Computed values

a-HfO2/ML-WSe2, added F atom (bonded to 1 Hf at 1.91 Å; at the interface) at a Se vacancy with added 2 F (charge -2; 1.2 Å into the monolayer WSe2 from the interface) in a stack by HSE06 ΔSCF on HSE06+D3(BJ) geometries (remark: atoms' shifts narrowly missed their lab check; one small model of the interface) → F 1s binding energy referenced to the valence band maximum of monolayer WSe2, single-line calibrated 682.81 eV
ZrO2(-111) (monoclinic, clean surface), F atom (bonded to C, and to Zr of the surface; F-C 1.44 Å, F-surface Zr 2.56 Å; one of 2 alike) of intact adsorbed hexafluorobutadiene, surface coverage 0.75 nm⁻² by HSE06 ΔSCF on r2SCAN+rVV10 geometries (remark: its lab check passed, but had no case like this; at best metastable, as a reacted form is lower) → F 1s BE (vs. E_vac of the adsorbate-free surface, one-point calibration to experiment) 691.79 eV
clean (110) surface of tantalum, F atom (bonded to 3 Ta of the surface; one of 2 alike) of reacted WF6 (split into F4W (on Ta) and 2 × F (on Ta)), surface coverage 0.81 nm⁻² by PBEsol ΔSCF on r2SCAN+rVV10 geometries (remark: its lab check passed, but had no case like this; other products may be lower) → F 1s core-level binding energy (CLBE, Fermi-level reference, aligned to one measured peak) 685.48 eV
pristine (10-10)-oriented slab of wurtzite-phase ZnO, F atom (in F4W; bonded to W, and to Zn of the surface) of the adsorbed product of the step WF5* → WF4* + F* (earlier: WF6 dissociates at its bond to F), surface coverage 0.75 nm⁻² by r2SCAN ΔSCF on r2SCAN+rVV10 geometries (remark: its lab check passed, but had no case like this; the product may have lower forms; less sure, as electrons probably drifted into a level that the hole pulls down) → F 1s BE (vs. E_vac of the adsorbate-free surface, one-point calibration to experiment) 690.23 eV
Ge(100)-(2×1), with one OH and one H on each dimer, and every OH on the same side of the row, F atom (in F5W; bonded to W) of the adsorbed product of the step O-H* + WF6 → O-WF5* + HF, coverage 0.78 per nm² by PBEsol ΔSCF on r2SCAN+rVV10 geometries (remark: its lab check passed, but had no case like this; the product may have lower forms; less sure, as electrons probably drifted into a level that the hole pulls down) → F 1s BE (vs. E_vac of the adsorbate-free surface, one-point calibration to experiment) 689.53 eV
clean β-Ga2O3(010) slab, F atom (in C4F5; bonded to C; F-C 1.30 Å) of reacted hexafluorobutadiene (split into F (on Ga) and C4F5 (on Ga and O)), surface coverage 0.73 nm⁻² by PBEsol ΔSCF on r2SCAN+rVV10 geometries (remark: its lab check passed, but had no case like this; the surface is metastable, as it has a lower form; other products may be lower) → F 1s BE (vs. E_vac of the adsorbate-free surface, one-point calibration to experiment) 693.24 eV
clean (111) surface of aluminum, F atom (bonded to Al of the surface; one of 2 alike) of reacted NF3 (split into N (on Al) and 3 × F (on Al)), surface coverage 0.91 nm⁻² by RPBE ΔSCF on r2SCAN+rVV10 geometries (remark: its lab check passed, but had no case like this; other products may be lower) → F 1s core-level binding energy (CLBE, Fermi-level reference, aligned to one measured peak) 684.28 eV
bare monoclinic HfO2(-111), F atom (bonded to 2 Hf of the surface) of the adsorbed product of the step WF6 → WF5* + F*, coverage 0.76 per nm² by r2SCAN ΔSCF on r2SCAN+rVV10 geometries (remark: its lab check passed, but had no case like this; the product may have lower forms) → F 1s BE (vs. E_vac of the adsorbate-free surface, one-point calibration to experiment) 689.39 eV
fully NH-covered TiN(111), with NH on the N sites that continue the bulk lattice, F atom (bonded to Ti of the surface; accepting an H bond from N; one of 2 alike) of reacted SF6 (split into F4S (with no bond to the surface) and 2 × F (on Ti)), surface coverage 1.08 nm⁻² by PBEsol ΔSCF on r2SCAN+rVV10 geometries (remark: its lab check passed, but had no case like this; an idealized termination; other products may be lower) → F 1s core-level binding energy (CLBE, Fermi-level reference, aligned to one measured peak) 684.02 eV
Hf0.5Zr0.5O2 (orthorhombic) between TiN(111) contacts, added F atom (bonded to 1 Zr at 2.16 Å and 3 Ti at 2.20 to 2.24 Å; 1.1 Å outside the electrode's outer plane that the polarization points towards) at interstitial F (1.1 Å outside the electrode's outer plane that the polarization points towards) in a stack by r2SCAN ΔSCF (remark: atoms' shifts narrowly missed their lab check; one small model of the interface; the stack's own moments are left out; the oxide's binding energies are probably too high) → F 1s XPS peak position in binding energy (E_F = 0, calibrated to one measured peak) 687.07 eV
bare hexagonal La2O3(0001), F atom (bonded to C, and to La of the surface) of intact adsorbed hexafluoroacetylacetone (enol), coverage 0.83 per nm² by PBEsol ΔSCF on r2SCAN+rVV10 geometries (remark: its lab check passed, but had no case like this; a little less sure, as it converged slowly) → F 1s BE (vs. E_vac of the adsorbate-free surface, one-point calibration to experiment) 692.72 eV
clean β-Si3N4(0001) slab, F atom (bonded to Si of the surface) of reacted BF3 (split into BF2 (on N and Si) and F (on Si)), surface coverage 0.67 nm⁻² by HSE06 ΔSCF on r2SCAN+rVV10 geometries (remark: its lab check passed, but had no case like this; the surface is metastable, as it has a lower form; other products may be lower) → F 1s BE (vs. E_vac of the adsorbate-free surface, one-point calibration to experiment) 691.83 eV
Si(100)-(2×1), with one OH and one H on each dimer, and every OH on the same side of the row, F atom (in a molecule with no bond to the surface; bonded to H; accepting an H bond from O, donating an H bond to O) of intact adsorbed HF, coverage 0.85 per nm² by PBEsol ΔSCF on r2SCAN+rVV10 geometries (remark: the surface is metastable, as it has a lower form) → F 1s BE (vs. E_vac of the adsorbate-free surface, one-point calibration to experiment) 690.83 eV
clean (101)-oriented anatase-type TiO2 surface, F atom (bonded to Ti of the surface) of reacted ClF3 (split into ClF2 (on O) and F (on Ti)), surface coverage 0.86 nm⁻² by PBEsol ΔSCF on r2SCAN+rVV10 geometries (remark: its lab check passed, but had no case like this; other products may be lower) → F 1s BE (vs. E_vac of the adsorbate-free surface, one-point calibration to experiment) 689.40 eV
SiO2 on the polar faces of Al0.25Ga0.75N, added F atom (bonded to 1 Al at 1.67 Å; 0.8 Å into the amorphous SiO2 from the interface at the metal face (0001) of Al0.25Ga0.75N) at a Ga dangling bond (backed by three N) with added F (charge 0; at the interface at the metal face (0001) of Al0.25Ga0.75N) in a stack by HSE06 ΔSCF (remark: atoms' shifts narrowly missed their lab check; one small model of the interface; the passivant doesn't stay bonded at the defect; the defect has rebonded away from its first site) → F 1s line position on the binding-energy scale (Al0.25Ga0.75N VBM at zero, calibrated to one measured line) 681.83 eV
a-HfO2 on a-InGa3Zn2O8, added F atom (bonded to 1 Zn at 2.12 Å and 1 Hf at 2.12 Å with an angle of 124°; at the interface) at an O vacancy with added 2 F (charge 0; 0.3 Å into the amorphous HfO2 from the interface) in a stack by r2SCAN ΔSCF on HSE06 geometries (remark: atoms' shifts narrowly missed their lab check; one small model of the interface) → XPS binding energy of F 1s from the valence-band edge of amorphous InGa3Zn2O8, with single-line calibration to experiment 683.06 eV
SiO2/4H-SiC stack with (0001) and (000-1) interfaces (model 4), added F atom (bonded to 1 C at 1.39 Å; 0.4 Å into the amorphous SiO2 from the interface at the Si face (0001) of 4H-SiC) at a regular C-C bond with added 2 F (charge 0; 0.4 Å into the 4H-SiC from the interface at the Si face (0001) of 4H-SiC) in a stack by PBEsol ΔSCF on HSE06 geometries (remark: atoms' shifts narrowly missed their lab check; one small model of the interface; a bond of the stack has broken; the named bond stays whole, and another breaks) → F 1s CEBE (zero at E_V of 4H-SiC, scale calibrated to one measured line) 684.48 eV
W(110) surface with a 1/2 ML (2×1) oxygen overlayer in threefold sites, F atom (bonded to 3 W of the surface) of reacted MoF6 (split into F5Mo (on O and W) and F (on W)), surface coverage 0.88 nm⁻² by r2SCAN ΔSCF on r2SCAN+rVV10 geometries (remark: its lab check passed, but had no case like this; other products may be lower) → F 1s core-level binding energy (CLBE, Fermi-level reference, aligned to one measured peak) 684.75 eV
AlN(0001), with three F for every four top Al atoms, F atom (bonded to W; F-W 1.83 Å) of intact adsorbed WF6, coverage 1.00 per nm² by PBEsol ΔSCF on r2SCAN+rVV10 geometries (remark: its lab check passed, but had no case like this; the slab has an unscreened polarization field; the slab's own field lowers the top's lines by roughly 0.55 eV against the substrate's; a bond of the surface opens; less sure, as electrons probably drifted into a level that the hole pulls down) → F 1s BE (vs. E_vac of the adsorbate-free surface, one-point calibration to experiment) 692.74 eV
model 2 of the amorphous SiO2/amorphous InGaZnO4 heterostructure, added F atom (bonded to 1 Si at 1.92 Å and 1 In at 2.19 Å with an angle of 100°; 1.4 Å into the amorphous SiO2 from the interface) at an O vacancy with added 2 F (charge 0; 1.8 Å into the amorphous SiO2 from the interface) in a stack by HSE06 ΔSCF (remark: atoms' shifts narrowly missed their lab check; one small model of the interface) → XPS binding energy of F 1s from the valence-band edge of amorphous InGaZnO4, with single-line calibration to experiment 682.03 eV